crystal, system, functional, remark, result
"hydroxylated wurtzite ZnO(0001), with 5.6 bridging OH per nm²", "ordered monolayer of the aminosilane C16H37NSi (O-H* + R-SiMe2(NMe2) → O-SiMe2R* + HNMe2, R = dodecyl)", r2SCAN+rVV10 on rev-vdW-DF2 geometries, "not checked against measurements; the polar slab has an unscreened field; a small difference, which magnifies errors", grafting energy per additional molecule between grafting densities of 2.22 and 2.77 nm⁻² (negative = favourable) -1.9 eV
adsorbate-free rutile-type TiO2(110), "ordered monolayer of the thiol C2H6S (R-SH → RS* + H*, R = ethyl, H* on a surface anion)", r2SCAN+rVV10 on rev-vdW-DF2 geometries, "not checked against measurements; sensitive to the slab's thickness; a small difference, which magnifies errors; at one density or more, protons moved, so the layer isn't quite the equation's product", grafting energy per additional molecule between grafting densities of 2.61 and 3.49 nm⁻² (negative = favourable) -1.2 eV
clean Al(111), "ordered monolayer of the phosphonic acid C12H27O3P (R-PO(OH)2 → RPO3* + H2, R = dodecyl)", optB88-vdW on rev-vdW-DF2 geometries, "not checked against measurements; a thicker slab binds a little more weakly; a small difference, which magnifies errors; at one density or more, the molecules pull a cation off the surface, and may etch it", grafting energy per additional molecule between grafting densities of 4.15 and 4.84 nm⁻² (negative = favourable) -11.3 eV
bare Ag(111), "ordered monolayer of the phosphonic acid C6H6F9O3P (R-PO(OH)2 → RPO3H* + ½ H2, R = 1H,1H,2H,2H-perfluorohexyl)", optB88-vdW on rev-vdW-DF2 geometries, "not checked against measurements; a small difference, which magnifies errors", grafting energy per additional molecule between grafting densities of 2.32 and 2.78 nm⁻² (negative = favourable) -1.9 eV; grafting energy per additional molecule between grafting densities of 2.78 and 3.47 nm⁻² (negative = favourable) -2.0 eV